We ran DFT-HSE06 on Na3SbSe4 (space group I-43m) (in the unit cell of Na3SbS4) and found that its calculated energy gap is 1.61 eV.